First-principles data

Task: estimate the r2SCAN result for the Cl–Fe complex (Cl_O–Fe_Ga) in monoclinic Ga2O3 (lowest formation energy configuration for each q) (remark: not checked against measurements).
Answer: relaxation volume in charge state +1 with the Fermi level at the valence band maximum 11.3 Å³ and relaxation volume of the defect with charge +1, electron chemical potential at the CBM 18.6 Å³

Q: What does optB88-vdW//rev-vdW-DF2 give for the reaction Cu(P(CH3)3)(acac)* + H* → Cu(P(CH3)3)* + Hacac* on Al/Cu-terminated θ-CuAl2(101) (Hacac: acetylacetone (enol), acac: acetylacetonate) (remark: this method puts whole depositions too far uphill)?
A: The Δ_rE for separately adsorbed species is -0.08 eV.